NbVSb4 (Cm), W substituting for Nb, 1 in 6 / r2SCAN+SOC (remark: doubtful: it includes the strain energy of another functional's geometry) / substitution energy E<sub>sub</sub>: 1.66 eV
Ag3Cu (P-6m2), Zn substituting for Cu, 1 in 9 / DFT-PBEsol / substitution energy E<sub>sub</sub>: -0.46 eV
Y<sub>2</sub>ZnAl (No. 38), Sn<sub>Zn</sub> defect, 1 in 6 / PET-OMAD-S (machine-learned potential) / substitution energy E<sub>sub</sub>: -1.09 eV
Ga<sub>3</sub>Al<sub>2</sub>N<sub>2</sub>As<sub>3</sub> (No. 8), Pb<sub>Al</sub> defect (next to 2 N), 1 in 8 / DFT-r2SCAN (remark: doubtful: it includes the strain energy of another functional's geometry) / substitution energy E<sub>sub</sub>: 2.16 eV